Within DFT (r2SCAN), stannite Cu2CoGeS4 is found to have a Ge 4p PDOS per atom integrated over occupied states of 2.2, a S 3p PDOS per atom integrated over occupied states of 4.8 and an occupied S 3p band center relative to the valence band maximum of -4.34 eV.
GdNi12B6 [R-3m] was studied in DFT (r2SCAN), where its Gd 5d PDOS per atom integrated over occupied states equals 2.0, its DOS-weighted average of E − E_F over occupied Gd 5d states equals -3.24 eV, its Gd 4f PDOS per atom integrated over occupied states equals 7.1, its DOS-weighted average of E − E_F over occupied Gd 4f states equals -5.51 eV, its Ni 3d PDOS per atom integrated over occupied states equals 8.8 and its DOS-weighted average of E − E_F over occupied Ni 3d states equals -2.52 eV.
Within DFT (r2SCAN), Y2IrGa3 [P63/mmc] is found to have a Ga 4p PDOS per atom integrated over occupied states of 2.3 and a DOS-weighted average of E − E_F over occupied Ga 4p states of -3.63 eV.
Y2Ni16Ga [R3m] was studied in DFT (r2SCAN), where its Y 4d PDOS per atom integrated over occupied states equals 2.3, its DOS-weighted average of E − E_F over occupied Y 4d states equals -2.86 eV, its Ni 3d PDOS per atom integrated over occupied states equals 8.8, its DOS-weighted average of E − E_F over occupied Ni 3d states equals -2.08 eV, its Ga 4s PDOS per atom integrated over occupied states equals 1.3 and its DOS-weighted average of E − E_F over occupied Ga 4s states equals -7.76 eV.